DFT results

DFT (r2SCAN) gives strontium tellurate in P2/c, #13 a band gap Eg neglecting spin-orbit coupling (r2SCAN) of 2.63 eV.